Cu3Au-type Pt$_3$In, cell and coordinates from the r²SCAN meta-GGA / LAK / v$_F$ (Fermi-surface average): 5.03 ×10⁵ m/s
GaN (P63mc) with Be on 1.39% of the Ga sites (6.1×10²⁰ cm⁻³), periodic array of neutral dopants, at the undoped r2SCAN lattice, no spin-orbit coupling / LAK on r²SCAN geometries (remark: not checked against measurements) / ΔE$_V$ on doping (host-core aligned): 0.055 eV / unfolded weight at the valence band edge E$_v$: 93 % / Be contribution to the valence band maximum: 0.3 % / doping-induced conduction band edge shift (aligned at the host cores): 0.042 eV / Bloch spectral weight of the CB edge: 100 % / Be character of the CBM: 0.2 %
alpha-quartz SiO2 [P3221], B on Si's site next to N on O's site, charge +1, spin 1/2, about C1 symmetry, nucleus: N with 1 O at 1.33 Å, 1 B at 1.54 Å and 1 Si at 1.89 Å, part of the defect and with the most spin / r²SCAN on HSE06 geometries / ¹⁴N quadrupole coupling constant e²qQ/h: 4.96 MHz / Voronoi spin population of the atom: 0.658 electrons
a free-standing (-111) film of 5 cation layers cut from monoclinic (P21/c) Hf0.5Zr0.5O2, Hf and Zr in alternate planes, with 4 H2O taken up on each face per 44 Å² cell / r²SCAN+rVV10 (remark: not checked against measurements; some molecules are loosely bound and turn easily; sensitive to the arrangement of H) / relative change in interlayer spacing from the bulk value for cation layers 1 and 2 (layer 1 at the face with the higher vacuum level): -0.2 % / relative change in interlayer spacing from the bulk value for cation layers 2 and 3 (layer 1 at the face with the higher vacuum level): 0.1 % / relative change in interlayer spacing from the bulk value for cation layers 3 and 4 (layer 1 at the face with the higher vacuum level): 0.1 % / relative change in interlayer spacing from the bulk value for cation layers 4 and 5 (layer 1 at the face with the higher vacuum level): -0.2 %
SiCl$_2$I$_2$ adsorption on Ru/Si-terminated CsCl-type RuSi(110) / RPBE//rev-vdW-DF2 (remark: the same calculation in rev-vdW-DF2 missed its lab check; some starts fell apart, so it may be short-lived) / adsorption energy (negative values indicate binding): 0.20 eV / formation energy (gas-phase reference states: HCl, SiH$_4$, HI, H$_2$): -2.30 eV
low-density a-InGaZnO$_4$ model with ρ = 5.53 g·cm⁻³, O atom (bonded to 2 In, 1 Ga and 1 Zn; 2.37 Å from the defect) at an O vacancy (charge +2; the missing O was bonded to 3 Ga and 1 Zn; nearest metals Ga at 2.1 Å, Zn at 2.3 Å, Ga at 2.4 Å, Ga at 2.4 Å and Ga at 3.1 Å) / r²SCAN (remark: not checked against measurements; a learned potential made the glass; without the cell's charged background, about 0.2 eV higher per unit of positive charge; with the core hole its sign may differ) / initial-state chemical shift of the O 1s binding energy from its mean in the defect-free film: 0.32 eV / O 1s BE shift (initial state only, same atom, defective minus pristine): 0.72 eV
gas-phase dissociative ionization e⁻ + HfCl4(SMe2) → HfCl4 + Me2S⁺ + 2 e⁻ / PBE0-D3(BJ)//ωB97X-D3(BJ) (remark: not checked against measurements) / thermochemical threshold E$_{th}$(0 K): 9.24 eV
lone rhodium adatom at a B step on Rh(111) whose edge has germanium in every second site / PBEsol (remark: the adatom is metastable, as it's lower once it enters or rearranges the surface; the added element's arrangement is assumed) / closest Ge contact distance at the base of the step: 2.39 Å / Bader net atomic charge at the bottom of the step: -0.12 e / magnitude of the Hirshfeld-partitioned spin moment at the step foot: 0.00 μ_B
H/O/TiN(111) with a full O layer on the next-layer N sites and an H:O ratio of 1:3, H sitting on O, reaction Mo(cht)(CO)3 → Mo(cht)(CO)2* + CO (Mo(cht)(CO)3 = tricarbonyl(cycloheptatriene)molybdenum), A = 0.93 nm² per cell / r²SCAN+rVV10 / final-state (FS) bond length of the new Mo–O bond: 2.33 Å
a-Al$_2$O$_3$ slab with 7.2 surface OH per nm², reaction MoCl5 → MoCl4* + Cl* at a full inhibitor layer of hexafluoroacetylacetone (enol) (bound by Hhfac + OH* → C5HO2F6* + H2O; 2.7 per nm²), less one molecule per cell,, A = 1.11 nm² per cell / r²SCAN+rVV10 (remark: one patch of a glass that a learned potential made; the slab has a lower form) / Mo–O distance between the reacting atoms in the transition state: 2.07 Å / Cl–Al distance between the reacting atoms in the transition state: 2.73 Å / Mo–Cl distance between the reacting atoms in the transition state: 2.43 Å / O–Al distance between the reacting atoms in the transition state: 1.84 Å
Cl at the Σ17 (530)[001] symmetric tilt grain boundary in bcc Mo, one solute atom per 0.87 nm² / PBEsol (remark: only its sign in r2SCAN was checked against measurements) / change in Griffith work of interfacial separation per solute atom (Rice-Wang, negative if embrittling), solute kept at the site where cleavage finds it: -3.84 eV
3C-SiC [F-43m], interstitial Cr / DD-RSH-CAM (remark: a lower state may be missing; this method missed its lab check on levels) / zero-phonon line energy E$_{ZPL}$ for capture of an electron by the defect with charge +2: 1.55 eV / d$_{FC}$ (electron capture, initial charge state +2): 0.33 eV / avg. phonon energy (e⁻ capture at q = +2): 94 meV / S (Huang–Rhys, lower bound) for e⁻ capture at q = +2: 3.6 / classical energy barrier to non-radiative electron capture by the defect in charge state +2: 1.11 eV / vertical emission energy for radiative electron capture by the +2 state: 1.22 eV
adsorbed Zn(C$_2$H$_5$) on Ni(111) / rev-vdW-DF2 / net Bader charge of the adsorbate: 0.25 e / ΔΦ upon adsorption (1 adsorbate per 0.85 nm²): -0.33 eV / highest adsorbate normal-mode frequency (harmonic approximation): 3007 cm^-1
a-HfO$_2$ slab with 6.7 surface OH per nm², tetrakis(dimethylamido)zirconium adsorbed, A = 1.19 nm² per cell / transition-state theory on ωB97M-V//r²SCAN+rVV10 (remark: not checked against measurements; one patch of a glass that a learned potential made) / Arrhenius activation energy of molecular desorption at 250 °C: 0.91 eV / log10(k$_{des}$/s⁻¹) for molecular desorption at 150 °C: 9.0 / log10(k$_{des}$/s⁻¹) for molecular desorption at 250 °C: 11.1 / log10(k$_{des}$/s⁻¹) for molecular desorption at 350 °C: 12.5
amorphous Si$_3$N$_4$ with 4.3 NH$_2$ and 4.3 NH per 100 Å² of surface, reaction N-H* + Hf(NMe2)4 → N-Hf(NMe2)3* + HNMe2 (Hf(NMe2)4 = tetrakis(dimethylamido)hafnium), cell footprint 1.16 nm², gas pressure set to 10 Pa / transition-state theory on ωB97M-V//r²SCAN+rVV10 (remark: r2SCAN+rVV10 missed its lab check on sticking probabilities; crowded by its periodic images; its edge-sharing tetrahedra may be unusually reactive; one patch of a glass that a learned potential made; the adsorbed molecule has a nearly broken bond; the slab has a lower form) / activation energy for reaction out of the adsorbed state from the Arrhenius equation at 250 °C: 0.37 eV / log10[k(250 °C)/s⁻¹] for the adsorbed precursor state reacting: 9.5
Ar + Ti system (two neutral atoms in free space), lowest state found, head-on (180° c.m. scattering), c.m. energies / scalar-relativistic LDA (remark: not checked against measurements) / distance of closest approach at 1000 eV: 0.4722 Å / distance of closest approach at 3000 eV: 0.3098 Å
H$_3$PO$_4$-promoted Si–N hydrolysis of the silicon nitride model cluster Si(NH$_2$)$_3$-NHSiF$_3$ in water, 3 extra explicit H2O, [etchant] = 1 M, associative pathway / ωB97M-V/C-PCM//B3LYP-D4 (remark: this method missed its lab check) / ΔG of the fifth intermediate (adduct) vs. separated reactants at 25 °C: 9.5 kJ/mol / Gibbs free energy of TS6 (Si-N bond cleavage) relative to the separated reactants at 25 °C: 21.8 kJ/mol / Gibbs free energy of the product complex relative to the separated reactants at 25 °C: -78.4 kJ/mol
cyclo[CH(SiI)CHCHCHCH]* -> cyclo[CH(Si)CHCHCHCH]* + I* on Si-terminated Mo$_3$Si(110) / rev-vdW-DF2 (remark: not checked against measurements) / reaction energy with each species adsorbed separately: 0.10 eV
pristine GaAs(110), surface Ga atom (bonded to 3 As, and to C of the adsorbate; 0.1 Å below the adsorbate-free surface's top heavy atom) beside reacted ZnEt2 (split into C2H5Zn (on As) and C2H5 (on Ga)), adsorbate coverage of 0.74 per nm² / HSE06 ΔSCF on r²SCAN+rVV10 geometries (remark: its lab check passed, but had no case like this; its calibration, in a metal, may not carry over; other products may be lower) / BE(Ga 2p3/2) relative to E$_{vac}$ of the surface prior to adsorption (single-line experimental calibration): 1121.47 eV
aluminum nitride, point defect N$_\text{Al}$, charge -2, spin 1, about Cs symmetry, nucleus: Al with 4 N at 1.86 to 1.93 Å, 2.41 Å from the atom with the most spin, mean of 2 alike / PBEsol on HSE06 geometries (remark: the isotropic part lacks core polarization) / ²⁷Al Fermi contact coupling A$_{iso}$: 30.0 MHz / b(²⁷Al) = (A$_∥$ − A$_{iso}$)/2: 2.29 MHz
the gas-phase dissociative electron attachment e⁻ + RuBr(CO)2 → Ru(CO)2 + Br⁻ / B2GP-PLYP-D3(BJ)//ωB97X-D3(BJ) (remark: not checked against measurements) / thermochemical threshold E$_{th}$(0 K): 0.00 eV
amorphous Ga-Zn oxide (Ga:Zn = 5:1), O atom (bonded to 3 Ga and 1 Zn at 1.92 to 2.03 Å), defect-free, quenched sample 1 / r²SCAN with semicore states (remark: such values missed their lab check; a learned potential made the glass) / ¹⁷O quadrupolar coupling constant C_Q: 1.63 MHz
gas-phase reaction WMeCl5 → WCl5 + Me / PBE0-D3(BJ) / d(W-C) to the leaving ligand in the reactant: 2.144 Å / total Wiberg-Mayer bond index to the leaving ligand: 0.85 / relaxed force constant of the bond that breaks: 174 N/m / Bader fragment charge of the leaving ligand before dissociation: -0.22 e / vertical bond dissociation energy, electronic energy only: 218 kJ/mol
clean Ru(0001), C atom (bonded to H, 2 C and Ru, and to 2 Ru of the surface) of intact adsorbed (benzene)(1,3-cyclohexadiene)ruthenium, adsorbate coverage of 0.99 per nm² / PBEsol ΔSCF on r²SCAN+rVV10 geometries (remark: not checked against measurements; partly dissociated, with a bond stretched by over 18%; at best metastable, as a reacted form is lower) / core-level C 1s binding-energy shift (relative to C bonded to H, 2 C and Ru in gaseous Ru(C6H6)(chd), 1.42, 1.43 and 2.13 Å from its heavy neighbours, after adding the adsorbate-free surface's work function): 0.15 eV
amorphous oxide with a metal composition of In:Ga:Zn = 1:1:4, O atom (bonded to 1 Ga and 2 Zn; 2.91 Å from the defect) at interstitial H (charge +1; as a hydroxyl; nearest metals Ga at 2.5 Å, Zn at 2.5 Å, Zn at 2.5 Å, Zn at 2.6 Å and Zn at 2.9 Å) / LAK on r²SCAN geometries (remark: such values missed their lab check; a learned potential made the glass) / ¹⁷O quadrupolar coupling constant C_Q: 4.33 MHz
an O vacancy in amorphous In-Ga oxide (In:Ga = 1:2) / DD-PBE0 (remark: a learned potential made the glass; not checked against measurements) / σ over samples of E(+2/0), each charge state at its most stable site: 0.10 eV
titanium monosilicide [Pnma, no. 62], N$_\text{i}$ migration, [001] direction, where diffusivity is lowest / RPBE + harmonic transition-state theory on rescaled r²SCAN geometries and vibrations (remark: not checked against measurements) / log10 of the diffusion coefficient in m²/s at 100 °C: -25.4 / log10 of the diffusion coefficient in m²/s at 400 °C: -16.9 / log10 of the diffusion coefficient in m²/s at 800 °C: -13.0 / activation energy for diffusion from the Arrhenius slope at 400 °C: 1.40 eV / log10 D$_0$ (D$_0$ in m²/s, T = 400 °C): -6.4
diamond (carbon), Sn$_\text{C}$–O$_\text{C}$ pair, defect charge of -2 / r²SCAN (remark: such values missed their lab check) / C 1s initial-state CLS (binding-energy scale, perfect-crystal reference) of one atom at a distance of 2.6 Å from the defect centre: -1.73 eV / initial-state C 1s core-level shift (CLS, binding-energy scale) from the perfect lattice for one atom in the shell 2.7 Å from the defect center, ranked 3rd of the shell's 3 site classes by decreasing value: -3.14 eV / C 1s BE shift vs. defect-free bulk in the initial-state approximation (single atom 2.7 Å from the defect centre, 2nd highest in value of 3 environments at this distance): -1.70 eV / initial-state C 1s BE shift vs. pristine bulk (one atom at 2.7 Å from the defect center, highest-valued of 3 distinct environments there): -1.64 eV / initial-state C 1s core-level shift (CLS, binding-energy scale) from the perfect lattice for one atom in the shell 2.8 Å from the defect center, ranked 3rd of the shell's 3 site classes by decreasing value: -1.85 eV / C 1s BE shift vs. defect-free bulk in the initial-state approximation (single atom 2.8 Å from the defect centre, 2nd highest in value of 3 environments at this distance): -1.79 eV
beryllium selenide [F$\bar{4}$3m, no. 216], glide on (111) with slip vector 1/2[1$\bar{1}$0], shuffle set / r²SCAN / magnitude of the slip vector: 3.651 Å
the gas-phase reaction InBr3(PMe3) → InBr3 + PMe3 / ωB97M(2)//PBE0-D3(BJ) (remark: this method missed its lab check) / bond dissociation enthalpy at 298 K: 137.2 kJ/mol
an isolated pair of neutral K and Ca atoms, lowest electronic state found, relative to the separate atoms / scalar-relativistic CCSD(T) (remark: not checked against measurements) / pair potential V(r) at r = 1.1 Å: 69.92 eV / pair potential V(r) at r = 1.2 Å: 50.25 eV / pair potential V(r) at r = 1.3 Å: 36.68 eV / pair potential V(r) at r = 1.4 Å: 27.04 eV / pair potential V(r) at r = 1.5 Å: 20.08 eV / pair potential V(r) at r = 1.6 Å: 15.06 eV
Rh4 cluster adsorbed on monolayer MoTe$_2$, most stable structure located, not reacted with the substrate / r²SCAN+rVV10 (remark: this method missed its lab check) / binding energy per atom relative to isolated adatoms (positive = bound): 0.63 eV / formation energy per atom with respect to bulk metal: 2.09 eV / binding energy per atom relative to free atoms (positive = bound): 3.70 eV / E_2 + E_2 − E$_N$ (adsorbed clusters, N the total number of atoms): -0.41 eV